HSE06 run on BaTeO₄ in No. 60 finished: computed band gap = 4.3 eV